DFT results

With DFT-PBEsol, we obtain for a mercury-on-scandium substitution in ScAl2N3 (P63mc, #186) (1-in-6 replacement) a substitution energy of 6.71 eV. With DFT (LDA), we obtain for RhPtAl2 (P4/mmm, #123) a formation energy per atom of -1.03 eV per atom.